At the PBEsol level, Ni3Co3FeMn [R-3m, rhombohedral] (remark: doubtful) shows a density of states within about 0.2 eV of the Fermi level of 1.093 states/eV per atom.

According to PBE, a sheet of BiSbTe3 has an ionization energy of 5.2 eV.

At the PBE level, Ni3Pt2Fe3 [Pmmm, orthorhombic] shows a magnetic moment of 1.4 μB per atom.

At the PBE level, WHfO5 [Pmn21, orthorhombic] ((010) in-plane biaxial strain of -1%) shows an energy relative to the unstrained cell of 3.916 meV/atom and a mean in-plane stress, positive in tension of -4.112 GPa.